Relaxed structures from a DFT study of Ti substituting for Ir at the coincidence interface of IrAl(110) with O-terminated α-quartz SiO2(0001)

They can include metastable forms and reference structures, such as a clean host or a free molecule. Learned potentials proposed many of the starting structures, and made any amorphous part.

A periodic cell (Al63Ir62O72Si30Ti), relaxed in r2SCAN with the first 38 atoms held:
228
Lattice="0 8.4671 0 -14.9678 0 0 -0.5509 -0.9643 24.3807" pbc="T T T"
Al -13.237 5.798 0.03
Ir -11.654 3.869 0.143
Al -4.306 5.952 0.079
Ir -8.662 8.091 0.149
Ir -5.742 3.913 0.219
Ir -14.893 3.962 0.206
Ir -8.649 4.043 0.19
Ir -2.746 4.045 0.237
Ir -14.695 8.234 0.212
Ir -11.917 8.236 0.198
Ir -2.844 8.154 0.217
Ir -5.69 8.269 0.213
Si -12.215 1.579 21.498
Si -9.733 5.807 21.552
Si -14.733 5.739 21.717
Si -7.29 1.727 21.75
Si -2.18 1.705 21.793
Si -4.706 5.992 21.775
O -13.592 0.952 21.983
O -0.994 4.904 22.312
O -10.976 5.304 22.412
O -5.91 1.82 22.624
O -8.476 5.984 22.592
O -3.346 6.146 22.655
O -8.473 1.477 22.832
O -11.264 1.665 22.831
O -3.3 1.253 22.92
O -0.937 1.65 22.893
O -5.817 5.534 22.92
O -13.713 5.913 22.992
Al -14.182 0.908 23.604
Al -2.096 5.154 23.636
Al -4.886 0.878 23.799
Al -7.585 5.045 23.811
Al -10.874 5.057 24.145
Al -10.785 0.637 24.218
Al -1.925 0.715 24.338
Al -7.863 0.76 24.372
Al -13.248 3.761 2.09
Al -10.247 3.788 2.135
Al -10.274 8.013 2.075
Al -1.277 8.017 2.146
Ir -14.78 1.711 2.196
Ir -11.754 1.669 2.18
Ir -8.786 1.661 2.151
Ir -5.79 1.684 2.214
Ir -2.794 1.675 2.189
Al -7.27 3.799 2.174
Al -4.276 3.777 2.196
Al -1.308 3.811 2.227
Ir -14.756 5.905 2.183
Ir -11.772 5.899 2.155
Ir -8.79 5.913 2.182
Ir -5.791 5.911 2.197
Ir -2.779 5.935 2.24
Al -13.285 8.039 2.212
Al -7.269 8.005 2.169
Al -4.286 8.039 2.224
Al -13.271 1.687 4.247
Al -10.3 1.677 4.232
Al -13.286 5.91 4.236
Al -10.276 5.913 4.237
Al -7.292 1.675 4.252
Al -4.289 1.682 4.272
Al -1.304 1.685 4.254
Ir -14.765 3.79 4.301
Ir -11.781 3.799 4.269
Ir -8.789 3.776 4.278
Ir -5.796 3.794 4.303
Ir -2.8 3.796 4.313
Al -7.306 5.916 4.251
Al -4.294 5.917 4.268
Al -1.286 5.921 4.279
Ir -14.777 8.039 4.3
Ir -11.779 8.011 4.277
Ir -8.8 8.034 4.277
Ir -5.797 8.022 4.304
Ir -2.787 8.031 4.323
Ir -14.782 1.678 6.38
Ir -11.789 1.677 6.353
Ir -8.809 1.675 6.359
Ir -5.796 1.663 6.368
Ir -2.802 1.693 6.387
Al -13.296 3.793 6.415
Al -10.299 3.79 6.406
Al -7.288 3.791 6.408
Al -4.314 3.795 6.421
Al -1.297 3.794 6.443
Ir -14.775 5.907 6.378
Ir -11.795 5.903 6.356
Ir -8.796 5.902 6.352
Ir -5.808 5.909 6.37
Ir -2.796 5.888 6.384
Al -13.286 8.028 6.43
Al -10.315 8.026 6.398
Al -7.308 8.024 6.412
Al -4.29 8.022 6.427
Al -1.298 8.028 6.448
Ir -8.795 3.801 8.446
Ir -8.824 8.037 8.433
Ir -2.801 8.02 8.447
Al -13.258 1.698 8.497
Al -10.34 1.672 8.541
Al -7.305 1.692 8.456
Al -4.306 1.659 8.522
Al -1.336 1.672 8.542
Ir -14.824 3.796 8.509
Ir -11.792 3.793 8.453
Ir -5.782 3.801 8.472
Ir -2.827 3.828 8.541
Al -13.329 5.907 8.515
Al -10.295 5.923 8.463
Al -7.316 5.9 8.525
Al -4.324 5.941 8.502
Ir -11.797 8.037 8.475
Ir -5.834 8.014 8.467
Ir -14.76 8.053 8.494
Al -1.287 5.938 8.567
Ir -5.84 1.621 10.484
Ir -8.813 1.687 10.5
Ir -14.743 1.762 10.495
Ir -11.804 5.836 10.462
Ir -8.819 5.943 10.539
Ir -5.848 5.868 10.549
Al -7.388 -0.408 10.626
Ir -2.902 1.409 10.581
Ir -11.805 1.735 10.621
Al -10.284 3.827 10.64
Ir -14.767 5.82 10.584
Ir -2.85 6.137 10.575
Ti -1.521 3.688 10.845
Ir -4.247 3.773 10.86
Ir -13.295 8.002 11.053
Al -7.254 3.622 11.186
Al -13.309 3.768 11.242
Al -10.467 7.896 11.167
Al -1.084 -0.431 11.272
Al -4.566 7.898 11.303
Al -10.028 1.661 12.591
Al -4.449 1.77 12.58
Al -7.315 5.901 12.556
Al -12.852 6.107 12.67
Al -14.282 1.019 12.796
Al -2.639 5.631 12.866
O -10.337 -0.063 13.036
O -7.54 4.163 13.03
O -0.731 -0.06 13.147
O -4.862 0.001 13.082
O -13.141 4.32 13.076
O -2.325 4.053 13.5
O -9.511 2.586 13.934
O -6.881 6.895 13.863
O -14.295 2.181 14.063
O -4.334 2.45 14.139
O -12.07 6.67 14.1
O -2.423 6.748 14.136
Si -5.831 -0.473 14.352
Si -8.442 3.696 14.351
Si -11.079 7.874 14.427
Si -13.606 3.561 14.481
Si -1.354 7.838 14.563
Si -3.368 3.598 14.672
O -6.64 0.811 14.889
O -9.183 5.033 14.872
O -11.881 0.681 15.02
O -4.283 4.891 15.083
O -14.555 4.643 15.215
O -2.038 0.598 15.334
O -12.391 3.199 15.504
O -7.424 3.211 15.509
O -15.119 7.21 15.464
O -9.924 7.457 15.478
O -4.925 7.417 15.559
O -2.552 3.118 15.981
Si -6.883 1.819 16.125
Si -9.434 6.05 16.107
Si -11.965 1.794 16.202
Si -14.591 5.887 16.248
Si -4.463 6.024 16.228
Si -2.072 1.679 16.523
O -10.519 1.974 16.881
O -13.131 6.187 16.857
O -8.065 6.276 16.922
O -5.517 2.062 16.951
O -3.08 6.266 17.015
O -7.989 1.215 17.135
O -0.606 1.86 17.134
O -10.575 5.476 17.094
O -13.031 1.295 17.322
O -5.562 5.553 17.319
O -0.616 5.492 17.461
O -3.112 1.172 17.654
Si -9.396 1.416 17.896
Si -11.966 5.717 17.877
Si -7.006 5.731 18.007
Si -2.045 5.775 18.142
Si -14.404 1.472 18.16
Si -4.599 1.531 18.164
O -9.82 -0.01 18.513
O -12.365 4.321 18.581
O -7.458 4.297 18.592
O -5.246 0.218 18.829
O -2.571 4.437 18.881
O -14.822 0.12 18.952
O -11.808 6.853 19.012
O -9.251 2.473 19.108
O -14.282 2.665 19.236
O -1.91 6.944 19.242
O -4.505 2.675 19.302
O -6.945 6.761 19.259
Si -10.805 -0.542 19.681
Si -8.405 3.679 19.744
Si -13.254 3.772 19.81
Si -6.143 -0.5 19.954
Si -0.922 -0.498 19.997
Si -3.543 3.769 19.971
O -11.61 0.703 20.287
O -9.387 4.799 20.333
O -14.079 4.988 20.457
O -1.885 0.643 20.64
O -7.163 0.526 20.666
O -4.512 4.868 20.652
O -12.337 3.089 20.936
O -9.968 7.257 20.878
O -7.495 3.121 20.965
O -2.635 3.077 21.123
O -5.146 7.383 21.104
O -15.157 7.209 21.205

A periodic cell (Al63Ir62O72Si30Ti), relaxed in r2SCAN with the first 38 atoms held:
228
Lattice="0 8.4671 0 -14.9678 0 0 -0.5509 -0.9643 24.3807" pbc="T T T"
Al -13.237 5.798 0.03
Ir -11.654 3.869 0.143
Al -4.306 5.952 0.079
Ir -8.662 8.091 0.149
Ir -5.742 3.913 0.219
Ir -14.893 3.962 0.206
Ir -8.649 4.043 0.19
Ir -2.746 4.045 0.237
Ir -14.695 8.234 0.212
Ir -11.917 8.236 0.198
Ir -2.844 8.154 0.217
Ir -5.69 8.269 0.213
Si -12.215 1.579 21.498
Si -9.733 5.807 21.552
Si -14.733 5.739 21.717
Si -7.29 1.727 21.75
Si -2.18 1.705 21.793
Si -4.706 5.992 21.775
O -13.592 0.952 21.983
O -0.994 4.904 22.312
O -10.976 5.304 22.412
O -5.91 1.82 22.624
O -8.476 5.984 22.592
O -3.346 6.146 22.655
O -8.473 1.477 22.832
O -11.264 1.665 22.831
O -3.3 1.253 22.92
O -0.937 1.65 22.893
O -5.817 5.534 22.92
O -13.713 5.913 22.992
Al -14.182 0.908 23.604
Al -2.096 5.154 23.636
Al -4.886 0.878 23.799
Al -7.585 5.045 23.811
Al -10.874 5.057 24.145
Al -10.785 0.637 24.218
Al -1.925 0.715 24.338
Al -7.863 0.76 24.372
Ir -8.777 1.668 2.15
Al -13.237 3.77 2.092
Al -10.239 3.797 2.135
Al -10.267 8.019 2.073
Al -1.267 8.025 2.144
Ir -14.767 1.72 2.197
Ir -11.743 1.678 2.181
Ir -5.778 1.693 2.21
Ir -2.783 1.682 2.187
Al -7.263 3.807 2.172
Al -4.268 3.785 2.194
Al -1.297 3.82 2.226
Ir -14.743 5.911 2.186
Ir -11.763 5.906 2.155
Ir -8.779 5.92 2.179
Ir -5.781 5.918 2.196
Ir -2.767 5.942 2.235
Al -13.276 8.048 2.211
Al -7.258 8.013 2.165
Al -4.279 8.046 2.22
Al -13.252 1.701 4.248
Al -10.285 1.69 4.233
Al -7.271 1.688 4.246
Al -1.284 1.698 4.25
Al -13.268 5.923 4.243
Al -10.259 5.923 4.235
Al -7.287 5.926 4.249
Al -4.277 1.694 4.266
Ir -14.746 3.805 4.308
Ir -11.766 3.813 4.274
Ir -8.771 3.788 4.276
Ir -5.778 3.807 4.301
Ir -2.783 3.811 4.308
Al -4.276 5.93 4.262
Al -1.267 5.935 4.279
Ir -11.763 8.024 4.273
Ir -8.778 8.046 4.269
Ir -5.779 8.033 4.301
Ir -2.772 8.043 4.311
Ir -14.759 8.053 4.299
Ir -8.776 1.693 6.349
Ir -8.767 5.912 6.348
Ir -14.757 1.68 6.391
Ir -11.769 1.688 6.359
Ir -5.772 1.674 6.366
Ir -2.78 1.695 6.363
Al -13.276 3.816 6.422
Al -10.276 3.809 6.4
Al -7.255 3.806 6.413
Al -4.293 3.81 6.414
Al -1.264 3.815 6.424
Ir -14.754 5.948 6.39
Ir -11.768 5.931 6.361
Ir -5.777 5.929 6.369
Ir -2.774 5.921 6.375
Al -13.261 8.045 6.431
Al -10.269 8.042 6.365
Al -7.278 8.037 6.407
Al -4.258 8.04 6.429
Al -1.302 8.046 6.436
Ir -11.764 3.828 8.447
Ir -8.768 3.818 8.445
Ir -2.793 3.834 8.431
Ir -8.794 8.044 8.417
Al -13.264 1.742 8.536
Al -10.277 1.701 8.492
Al -7.276 1.708 8.469
Al -4.25 1.686 8.52
Al -1.318 1.708 8.512
Ir -5.748 3.81 8.467
Ir -14.776 3.853 8.498
Al -10.254 5.938 8.465
Al -7.257 5.914 8.522
Al -4.267 5.951 8.51
Ir -5.792 8.036 8.46
Ir -14.743 8.051 8.519
Ir -11.754 8.061 8.468
Ir -2.774 8.055 8.485
Al -13.298 5.921 8.57
Al -1.282 5.953 8.578
Ir -14.843 1.678 10.513
Ir -8.801 1.677 10.495
Ir -5.764 1.664 10.479
Ir -11.739 5.913 10.505
Ir -8.74 5.941 10.53
Al -7.309 -0.383 10.604
Ir -2.823 1.51 10.636
Ir -11.698 1.727 10.563
Al -10.237 3.869 10.641
Ir -5.765 5.875 10.552
Ir -2.796 6.115 10.595
Ti -13.246 -0.336 10.655
Ir -14.773 5.961 10.699
Ir -4.113 3.821 10.905
Ir -1.46 3.787 10.91
Al -13.339 3.687 11.131
Al -7.231 3.625 11.15
Al -10.272 7.883 11.189
Al -4.495 7.92 11.317
Al -1.158 -0.39 11.403
Al -7.256 5.887 12.539
Al -10.074 1.681 12.59
Al -4.564 1.807 12.601
Al -12.854 5.876 12.635
Al -2.029 5.197 12.842
Al -1.055 2.208 12.891
O -10.361 -0.053 13.037
O -13.098 4.129 13.015
O -7.513 4.152 13.009
O -4.833 0.006 13.096
O -1.133 0.295 13.161
O -2.21 3.687 13.834
O -9.493 2.58 13.924
O -6.844 6.863 13.863
O -2.053 6.488 14.01
O -12.222 6.742 13.973
O -14.775 2.422 14.085
O -4.484 2.457 14.177
Si -8.415 3.686 14.329
Si -5.806 -0.497 14.351
Si -13.755 3.578 14.443
Si -11.167 7.868 14.384
Si -1.377 7.845 14.527
O -6.651 0.758 14.908
Si -3.478 3.48 14.861
O -9.17 5.009 14.869
O -11.933 0.674 15.003
O -14.484 4.899 15.039
O -4.251 4.86 15.178
O -2.252 0.399 15.428
O -15.048 7.421 15.433
O -10.042 7.386 15.438
O -12.605 3.121 15.49
O -7.385 3.197 15.473
O -4.881 7.396 15.541
Si -6.903 1.795 16.116
Si -9.476 6.023 16.093
Si -12.063 1.761 16.19
O -2.807 2.903 16.207
Si -14.559 6.053 16.171
Si -4.476 6.024 16.275
Si -2.211 1.467 16.638
O -13.112 6.275 16.844
O -10.619 1.996 16.869
O -8.121 6.303 16.923
O -5.549 2.018 16.972
O -8.07 1.242 17.085
O -10.603 5.427 17.085
O -3.109 6.283 17.073
O -0.715 1.696 17.155
O -13.097 1.244 17.325
O -5.614 5.595 17.337
O -0.62 5.568 17.333
O -3.199 0.95 17.802
Si -9.47 1.434 17.861
Si -11.987 5.72 17.868
Si -7.07 5.735 18.008
Si -2.01 5.778 18.127
Si -14.46 1.434 18.166
Si -4.664 1.492 18.215
O -9.87 -0.004 18.475
O -12.438 4.324 18.536
O -7.516 4.282 18.547
O -5.408 0.238 18.872
O -2.51 4.426 18.869
O -14.792 0.103 19.019
O -11.802 6.821 19.032
O -9.306 2.471 19.088
O -14.354 2.683 19.183
O -4.492 2.693 19.28
O -7.023 6.717 19.301
O -1.857 6.91 19.26
Si -10.808 -0.55 19.676
Si -8.435 3.66 19.723
Si -13.304 3.763 19.777
Si -6.232 -0.538 19.998
Si -0.917 -0.509 20.033
Si -3.514 3.778 19.951
O -11.608 0.688 20.3
O -9.393 4.778 20.348
O -14.104 4.99 20.443
O -4.476 4.883 20.637
O -7.242 0.47 20.734
O -1.899 0.626 20.651
O -12.374 3.071 20.889
O -7.487 3.089 20.912
O -9.949 7.25 20.858
O -2.625 3.072 21.11
O -5.177 7.372 21.105
O -15.16 7.219 21.255

A periodic cell (Al63Ir62O72Si30Ti), relaxed in r2SCAN with the first 38 atoms held:
228
Lattice="0 8.4671 0 -14.9678 0 0 -0.5509 -0.9643 24.3807" pbc="T T T"
Al -13.237 5.798 0.03
Ir -11.654 3.869 0.143
Al -4.306 5.952 0.079
Ir -8.662 8.091 0.149
Ir -5.742 3.913 0.219
Ir -14.893 3.962 0.206
Ir -8.649 4.043 0.19
Ir -2.746 4.045 0.237
Ir -14.695 8.234 0.212
Ir -11.917 8.236 0.198
Ir -2.844 8.154 0.217
Ir -5.69 8.269 0.213
Si -12.215 1.579 21.498
Si -9.733 5.807 21.552
Si -14.733 5.739 21.717
Si -7.29 1.727 21.75
Si -2.18 1.705 21.793
Si -4.706 5.992 21.775
O -13.592 0.952 21.983
O -0.994 4.904 22.312
O -10.976 5.304 22.412
O -5.91 1.82 22.624
O -8.476 5.984 22.592
O -3.346 6.146 22.655
O -8.473 1.477 22.832
O -11.264 1.665 22.831
O -3.3 1.253 22.92
O -0.937 1.65 22.893
O -5.817 5.534 22.92
O -13.713 5.913 22.992
Al -14.182 0.908 23.604
Al -2.096 5.154 23.636
Al -4.886 0.878 23.799
Al -7.585 5.045 23.811
Al -10.874 5.057 24.145
Al -10.785 0.637 24.218
Al -1.925 0.715 24.338
Al -7.863 0.76 24.372
Al -13.236 3.765 2.088
Al -10.238 3.791 2.133
Al -10.265 8.016 2.075
Al -1.266 8.022 2.147
Ir -14.767 1.714 2.2
Ir -11.741 1.672 2.182
Ir -8.774 1.663 2.151
Ir -5.775 1.689 2.213
Ir -2.782 1.679 2.192
Al -7.258 3.802 2.173
Al -4.265 3.781 2.193
Al -1.298 3.815 2.227
Ir -14.744 5.908 2.186
Ir -11.76 5.903 2.154
Ir -8.777 5.916 2.18
Ir -5.778 5.915 2.197
Ir -2.766 5.939 2.24
Al -13.276 8.043 2.213
Al -7.257 8.01 2.167
Al -4.275 8.043 2.224
Al -13.251 1.69 4.249
Al -10.278 1.679 4.232
Al -13.265 5.918 4.237
Al -10.257 5.918 4.233
Al -7.279 5.921 4.248
Al -7.267 1.681 4.25
Al -4.269 1.687 4.277
Al -1.285 1.691 4.258
Ir -14.74 3.797 4.301
Ir -11.761 3.803 4.271
Ir -8.768 3.78 4.273
Ir -5.77 3.801 4.3
Ir -2.783 3.805 4.314
Al -4.275 5.926 4.268
Al -1.268 5.93 4.281
Ir -14.76 8.046 4.305
Ir -11.758 8.016 4.277
Ir -8.775 8.038 4.274
Ir -5.776 8.028 4.305
Ir -2.767 8.038 4.325
Ir -8.762 5.907 6.342
Ir -14.754 1.677 6.39
Ir -11.759 1.675 6.354
Ir -8.774 1.678 6.354
Ir -5.768 1.68 6.372
Ir -2.774 1.701 6.391
Al -13.265 3.802 6.415
Al -10.266 3.794 6.397
Al -7.259 3.795 6.392
Al -4.284 3.801 6.436
Al -1.25 3.803 6.407
Ir -14.75 5.928 6.378
Ir -11.764 5.912 6.355
Ir -5.773 5.909 6.376
Ir -2.775 5.904 6.391
Al -13.259 8.033 6.435
Al -10.277 8.031 6.39
Al -7.273 8.032 6.409
Al -4.259 8.037 6.427
Al -1.288 8.043 6.465
Ir -11.743 3.798 8.436
Ir -8.743 3.798 8.435
Al -10.241 5.921 8.441
Ir -8.78 8.041 8.431
Al -13.237 1.712 8.494
Al -10.29 1.68 8.517
Al -7.261 1.691 8.477
Ir -14.78 3.822 8.484
Ir -5.754 3.798 8.489
Ir -2.763 3.816 8.492
Al -13.292 5.9 8.534
Al -7.278 5.91 8.511
Al -4.275 5.947 8.543
Al -1.266 5.959 8.541
Ir -14.726 8.037 8.522
Ir -11.758 8.031 8.483
Ir -5.786 8.031 8.455
Ir -2.804 8.052 8.484
Al -4.26 1.671 8.565
Al -1.299 1.673 8.563
Ir -11.724 5.825 10.449
Ir -5.78 1.647 10.54
Ir -14.717 1.696 10.497
Ir -8.793 1.674 10.503
Ir -8.781 5.94 10.524
Ir -5.841 5.869 10.547
Al -7.325 -0.398 10.626
Ir -11.745 1.749 10.584
Al -10.224 3.826 10.634
Ir -14.778 5.922 10.629
Ir -2.742 6.133 10.578
Ir -2.829 1.478 10.7
Ti -4.11 3.849 10.691
Ir -13.224 -0.414 10.838
Ir -1.341 3.788 10.87
Al -7.248 3.606 11.192
Al -13.308 3.743 11.192
Al -10.414 7.898 11.151
Al -4.487 7.834 11.315
Al -1.024 -0.373 11.384
Al -4.565 1.607 12.647
Al -10.012 1.662 12.593
Al -7.245 5.877 12.556
Al -12.893 6.062 12.578
Al -1.077 2.216 12.831
Al -1.925 5.273 12.799
O -10.375 -0.053 13.016
O -7.566 4.159 13.025
O -13.126 4.272 13.008
O -1.015 0.303 13.14
O -4.825 -0.117 13.157
O -2.258 3.784 13.763
O -9.518 2.574 13.949
O -6.902 6.832 13.921
O -14.804 2.519 14.019
O -1.977 6.526 14.003
O -12.182 6.72 13.998
O -4.515 2.549 14.063
Si -5.853 -0.538 14.401
Si -13.771 3.655 14.416
Si -8.452 3.693 14.353
Si -11.16 7.879 14.385
Si -1.317 7.888 14.514
Si -3.506 3.545 14.794
O -6.656 0.774 14.887
O -9.21 5.008 14.896
O -11.933 0.685 14.994
O -14.509 4.942 15.068
O -4.297 4.902 15.158
O -2.237 0.456 15.36
O -12.624 3.14 15.445
O -10.019 7.417 15.438
O -7.407 3.205 15.483
O -15.029 7.477 15.48
O -4.952 7.407 15.63
Si -6.931 1.795 16.111
O -2.842 2.931 16.128
Si -9.477 6.049 16.105
Si -12.087 1.786 16.164
Si -14.558 6.091 16.201
Si -4.498 6.02 16.306
Si -2.227 1.512 16.585
O -10.652 2.017 16.872
O -13.107 6.299 16.867
O -8.104 6.307 16.918
O -5.579 2.015 16.97
O -8.106 1.232 17.063
O -0.744 1.759 17.133
O -10.596 5.47 17.115
O -3.111 6.276 17.067
O -13.135 1.27 17.289
O -5.607 5.552 17.38
O -0.616 5.603 17.364
O -3.212 0.974 17.742
Si -9.501 1.434 17.849
Si -11.99 5.731 17.889
Si -7.075 5.727 18.019
Si -14.492 1.455 18.139
Si -2.02 5.783 18.136
Si -4.673 1.491 18.198
O -9.901 -0.008 18.458
O -12.444 4.322 18.531
O -7.541 4.278 18.549
O -5.392 0.226 18.865
O -2.518 4.42 18.861
O -14.839 0.111 18.973
O -9.316 2.458 19.086
O -11.819 6.812 19.073
O -14.362 2.68 19.182
O -4.493 2.685 19.273
O -7.027 6.718 19.305
O -1.894 6.908 19.279
Si -10.812 -0.553 19.682
Si -8.452 3.65 19.725
Si -13.309 3.759 19.773
Si -3.52 3.773 19.947
Si -6.226 -0.538 19.994
Si -0.929 -0.51 20.022
O -11.603 0.689 20.305
O -9.408 4.769 20.352
O -14.106 4.982 20.447
O -4.479 4.88 20.638
O -7.233 0.476 20.726
O -1.901 0.626 20.653
O -12.375 3.068 20.884
O -7.497 3.088 20.912
O -9.934 7.252 20.854
O -2.628 3.07 21.107
O -5.175 7.372 21.105
O -15.147 7.218 21.231

A periodic cell (Al63Ir62O72Si30Ti), relaxed in r2SCAN with the first 38 atoms held:
228
Lattice="0 8.4671 0 -14.9678 0 0 -0.5509 -0.9643 24.3807" pbc="T T T"
Al -13.237 5.798 0.03
Ir -11.654 3.869 0.143
Al -4.306 5.952 0.079
Ir -8.662 8.091 0.149
Ir -5.742 3.913 0.219
Ir -14.893 3.962 0.206
Ir -8.649 4.043 0.19
Ir -2.746 4.045 0.237
Ir -14.695 8.234 0.212
Ir -11.917 8.236 0.198
Ir -2.844 8.154 0.217
Ir -5.69 8.269 0.213
Si -12.215 1.579 21.498
Si -9.733 5.807 21.552
Si -14.733 5.739 21.717
Si -7.29 1.727 21.75
Si -2.18 1.705 21.793
Si -4.706 5.992 21.775
O -13.592 0.952 21.983
O -0.994 4.904 22.312
O -10.976 5.304 22.412
O -5.91 1.82 22.624
O -8.476 5.984 22.592
O -3.346 6.146 22.655
O -8.473 1.477 22.832
O -11.264 1.665 22.831
O -3.3 1.253 22.92
O -0.937 1.65 22.893
O -5.817 5.534 22.92
O -13.713 5.913 22.992
Al -14.182 0.908 23.604
Al -2.096 5.154 23.636
Al -4.886 0.878 23.799
Al -7.585 5.045 23.811
Al -10.874 5.057 24.145
Al -10.785 0.637 24.218
Al -1.925 0.715 24.338
Al -7.863 0.76 24.372
Al -13.231 3.774 2.095
Al -10.239 3.8 2.14
Al -10.266 8.027 2.077
Al -1.261 8.033 2.148
Ir -14.758 1.726 2.205
Ir -11.738 1.684 2.187
Ir -8.776 1.673 2.155
Ir -5.776 1.7 2.212
Ir -2.774 1.69 2.189
Al -7.263 3.812 2.175
Al -4.264 3.791 2.193
Al -1.29 3.826 2.229
Ir -14.736 5.917 2.185
Ir -11.757 5.911 2.156
Ir -8.777 5.925 2.18
Ir -5.779 5.925 2.193
Ir -2.761 5.949 2.232
Al -7.259 8.022 2.168
Al -13.269 8.056 2.215
Al -4.273 8.055 2.223
Al -13.257 5.932 4.241
Al -10.252 5.931 4.236
Al -7.285 5.937 4.247
Al -13.238 1.706 4.271
Al -10.286 1.695 4.256
Al -7.274 1.696 4.256
Al -4.268 1.704 4.262
Al -1.263 1.708 4.265
Ir -14.734 3.816 4.311
Ir -11.758 3.815 4.283
Ir -8.768 3.795 4.284
Ir -5.774 3.819 4.299
Ir -2.775 3.825 4.306
Al -4.271 5.944 4.256
Al -1.26 5.946 4.273
Ir -11.753 8.036 4.28
Ir -5.775 8.045 4.299
Ir -14.748 8.061 4.306
Ir -8.776 8.053 4.276
Ir -2.758 8.054 4.313
Ir -14.731 1.704 6.409
Ir -11.758 1.691 6.4
Ir -8.775 1.698 6.368
Ir -5.76 1.69 6.361
Ir -2.769 1.712 6.355
Al -13.246 3.81 6.436
Al -10.276 3.805 6.417
Al -7.247 3.818 6.408
Al -4.282 3.828 6.406
Al -1.261 3.821 6.418
Ir -14.745 5.949 6.384
Ir -11.757 5.936 6.351
Ir -8.757 5.928 6.354
Ir -5.772 5.949 6.363
Ir -2.766 5.943 6.373
Al -13.25 8.066 6.44
Al -10.272 8.057 6.397
Al -7.275 8.055 6.411
Al -4.25 8.061 6.418
Al -1.268 8.073 6.453
Ir -8.75 3.811 8.436
Ir -2.784 3.819 8.438
Al -10.226 5.929 8.437
Ir -8.777 8.075 8.448
Al -7.24 1.727 8.459
Al -4.226 1.708 8.511
Al -1.307 1.708 8.529
Ir -14.762 3.807 8.489
Ir -11.752 3.765 8.491
Ir -5.736 3.834 8.455
Al -13.28 5.92 8.5
Al -7.251 5.924 8.526
Al -4.272 5.956 8.481
Al -1.283 5.956 8.53
Ir -11.738 8.045 8.49
Ir -14.729 8.083 8.512
Ir -5.776 8.064 8.462
Ir -2.772 8.097 8.473
Al -10.335 1.685 8.659
Al -13.172 1.692 8.78
Ir -11.722 5.815 10.437
Ir -8.7 1.739 10.521
Ir -5.689 1.723 10.474
Ir -8.74 5.978 10.527
Ir -2.841 6.26 10.549
Al -7.283 -0.348 10.597
Ir -14.855 1.786 10.648
Al -10.148 3.823 10.61
Ir -5.755 5.947 10.555
Ir -14.748 6.018 10.564
Ir -2.785 1.6 10.716
Ir -1.434 4.004 10.836
Ir -13.148 -0.346 10.913
Al -13.463 3.862 10.959
Ir -4.103 3.925 10.994
Al -10.357 7.977 10.967
Al -7.146 3.697 11.154
Al -1.186 -0.373 11.27
Al -4.51 8.013 11.324
Al -12.823 6.034 12.535
Al -7.245 5.957 12.528
Al -4.506 1.875 12.62
Al -9.371 1.473 12.718
Ti -13.959 0.747 12.755
Al -1.304 2.66 12.767
Al -2.435 5.288 12.776
O -10.335 -0.008 12.989
O -7.457 4.229 13.045
O -13.183 4.261 12.961
O -4.843 0.066 13.113
O -0.641 -0.192 13.153
O -14.803 2.43 13.88
O -2.295 3.802 13.866
O -6.877 6.946 13.867
O -2.285 6.51 14.032
O -12.124 6.658 13.988
O -9.28 2.525 14.055
O -4.522 2.476 14.229
Si -11.135 7.864 14.312
Si -5.822 -0.428 14.356
Si -13.801 3.643 14.354
Si -8.31 3.762 14.384
Si -1.388 7.723 14.526
O -12.086 0.649 14.825
O -6.677 0.834 14.902
Si -3.55 3.52 14.912
O -9.162 5.047 14.88
O -14.606 4.807 15.108
O -2.155 0.531 15.2
O -4.33 4.888 15.224
O -12.665 3.068 15.358
O -10.034 7.47 15.43
O -7.273 3.327 15.547
O -15.191 7.298 15.582
O -4.907 7.455 15.559
Si -12.123 1.72 16.084
Si -6.889 1.865 16.128
Si -9.479 6.083 16.084
O -2.802 2.933 16.209
Si -14.63 5.939 16.268
Si -4.502 6.084 16.3
Si -2.204 1.47 16.535
O -10.669 1.9 16.744
O -13.162 6.208 16.855
O -8.135 6.351 16.934
O -8.097 1.31 17.048
O -5.54 2.015 16.999
O -10.625 5.478 17.047
O -0.722 1.689 17.095
O -3.096 6.304 17.054
O -13.142 1.203 17.225
O -0.648 5.446 17.447
O -5.622 5.666 17.382
O -3.202 0.875 17.657
Si -9.512 1.451 17.802
Si -11.992 5.726 17.87
Si -7.095 5.763 18.024
Si -14.477 1.421 18.119
Si -4.632 1.426 18.192
Si -2.061 5.764 18.163
O -9.87 0.022 18.461
O -12.401 4.325 18.55
O -7.536 4.297 18.531
O -5.38 0.164 18.831
O -2.607 4.426 18.874
O -14.822 0.097 18.976
O -9.394 2.538 18.99
O -11.814 6.855 19.003
O -14.322 2.673 19.12
O -4.439 2.582 19.304
O -7.065 6.721 19.331
O -1.892 6.91 19.274
Si -10.805 -0.537 19.666
Si -8.473 3.661 19.69
Si -13.301 3.758 19.769
Si -6.224 -0.547 19.992
Si -0.926 -0.51 20.024
Si -3.552 3.742 19.979
O -11.606 0.699 20.29
O -9.41 4.781 20.339
O -14.117 4.973 20.435
O -1.895 0.639 20.635
O -7.213 0.48 20.72
O -4.527 4.837 20.662
O -9.951 7.246 20.838
O -12.383 3.067 20.886
O -7.532 3.055 20.864
O -2.616 3.081 21.122
O -5.157 7.364 21.084
O -15.145 7.217 21.226
